compound & system & functional & median free path (heat carriers) [nm] & median lifetime (heat carriers) [ps] \\
\hline
NASICON-type O$_{12}$P$_3$TlZr$_2$ & 300 K & r2SCAN & 2.1 & 0.99 \\